Simulation summary

| Compound | Space group | Case | Functional | Remark | Result |
|---|---|---|---|---|---|
| Ti2WCuAl8 | Amm2 | Hg substituting for Al (next to 6 Al, 2 Cu, 2 Ti and 2 W), 1 in 24 | BEEF-vdW | doubtful: it includes the strain energy of another functional's geometry | substitution energy 1.45 eV |
| Sc8Te (10-10) surface | P-62m, No. 189 | 14.5 Å thick film | HSE06 | - | density of states within about 0.2 eV of the Fermi level 0.773 states/eV per atom |
| HgS3TeZn3 | Cm, No. 8 | neutral sulfur vacancy (V_S) (site 3 of 3), 32-atom supercell | HSE06 | - | computed widest gap near the Fermi level 1.055 eV; computed gap between filled and empty levels 1.055 eV |
| Ca5O6Zn (0 1 0) surface | C2/m, No. 12 | 10.0 Å thick film | HSE06 | - | computed smallest direct gap 3.146 eV |
| Cs3F6Y | P-1, No. 2 | neutral fluorine vacancy (V_F) (site 3 of 3), 30-atom supercell, elemental reference states | vdW-DF-C09 | doubtful: it includes the strain energy of another functional's geometry | formation energy 6.69 eV |
| Ca2MgS3 (10-10) surface | P-3m1, No. 164 | 10.1 Å thick film | LDA | - | computed smallest direct gap 1.678 eV |
| Co4CuHg3S8 | R-3m, No. 166 | - | PBEsol | - | density of states within about 0.4 eV of the Fermi level 0.440 states/eV per atom |
| AlCa2Zn3 | P63/mmc, No. 194 | magnesium replacing zinc (Mg_Zn), sublattice concentration 1/18 | r²SCAN | - | density of states within about 0.4 eV of the Fermi level 0.377 states/eV per atom |
| Al7Ga2W2 | C2/m, No. 12 | - | PBEsol | - | formation energy -0.06 eV/atom |
| CoMnRuSi | F-43m, No. 216 | neutral cobalt vacancy (V_Co), 32-atom supercell | PBEsol+DMFT | - | largest lasting moment of a d shell in the paramagnet 3.377 μB; largest instantaneous moment of a d shell 3.574 μB |
| BiO5RbSr2 | Immm, No. 71 | - | MACE-MPA-0 (machine-learned potential) | - | formation energy -2.06 eV/atom |
| portlandite CaH2O2 | - | neutral oxygen vacancy (V_O), 45-atom supercell, elemental reference states | SCAN | doubtful: it includes the strain energy of another functional's geometry | formation energy 4.36 eV |
| BCo2GeY (1 0 0) surface | I4mm, No. 107 | 3.7 Å thick film | r²SCAN | - | surface energy 2.18 J/m2 |
| AlCaSi (1 0 0) surface | I41md, No. 109 | 12.6 Å thick film | r2SCAN+D3(BJ) | - | density of states within about 0.2 eV of the Fermi level 0.368 states/eV per atom |
| AlAsIn4Sb4 | P1, No. 1 | lead replacing indium (Pb_In) (site 4 of 4), sublattice concentration 1/12 | r²SCAN | doubtful | substitution energy 1.05 eV |
| 1T-vanadium disulfide | - | chlorine replacing sulfur (Cl_S), sublattice concentration 1/18 | rVV10 | - | substitution energy -0.94 eV |
| L12 Co3Ta (3 1 1) surface | Pm-3m, No. 221 | 6.5 Å thick film | PBEsol | - | work function 4.45 eV |
| ordered Cs0.5Na2.5Bi | P3m1, No. 156 | - | TASK | - | hole mass (harmonic mean over directions) 0.878 m_e |
| IrN3Sr3 | P63/m, No. 176 | - | r2SCAN+D3(BJ) | - | density of states within about 0.4 eV of the Fermi level 0.579 states/eV per atom |
| CaRh2GaGe | I4mm | neutral Rh-on-Ge antisite, 25-atom cell | r2SCAN+rVV10 | - | density of states within about 0.4 eV of the Fermi level 0.434 states/eV per atom |
| MoNi2Si3 (11-20) surface | R3m, No. 160 | 3.7 Å thick film | HSE06 | - | work function 4.61 eV |
| AgCu7 | P4/mmm | (110) surface, 5.5 Å film | r2SCAN+D3(BJ) | doubtful: it includes the strain energy of another functional's geometry | surface energy 1.99 J/m2 |
| Au2Ti | I4/mmm, No. 139 | - | PBEsol | - | formation energy -0.49 eV/atom |
| stannite Cu2HgSiTe4 | I-42m, No. 121 | molybdenum replacing mercury (Mo_Hg), sublattice concentration 1/4 | r²SCAN | doubtful: the moment doesn't fit the electron count, so bands are partly filled on this k-mesh | computed gap between filled and empty levels 0.000 eV |
| CuHfPd2 (1 1 0) surface | P4/mmm, No. 123 | 4.7 Å thick film | HSE06 | doubtful | work function 4.02 eV |
| GaMnV | I4mm, No. 107 | - | MACE-MPA-0 (machine-learned potential) | - | volume 13.0 Å³/atom |
| WPtAu | P4/nmm | (100) surface, 4.2 Å film | BLYP | - | work function 4.51 eV |
| ZnGaNO | Pmc21 | - | SevenNet-0 (machine-learned potential) | - | formation energy -0.96 eV/atom |
| GaNiV | I4mm, No. 107 | - | r2SCAN+rVV10 | - | density of states within about 0.2 eV of the Fermi level 0.651 states/eV per atom; mean Fermi velocity 2.902 10⁵ m/s |
| AlB2Ga2P5 | Cm, No. 8 | - | LDA | - | mean electron effective mass 0.34 m_e |
| Pd2AuSn | P4/mmm | neutral Pd vacancy, 32-atom cell | HSE06 | - | density of states within about 0.4 eV of the Fermi level 0.401 states/eV per atom |
| As4HfSc7 | I-42m, No. 121 | - | r²SCAN | - | reflectance at 589 nm 39.89 %; refractive index at 589 nm 2.844; extinction coefficient at 589 nm 2.037; refractive index at 193 nm 1.707; extinction coefficient at 193 nm 2.213 |